monoclinic BiSb3Se3Te3(010) surface in Cm, d_slab = 4.2 Å; GGA-PBE; average nearest-neighbor distance ⟨dNN⟩: 2.681 Å; film thickness measured between the outermost atomic centers: 5.087 Å; minimum nearest-neighbour distance: 2.573 Å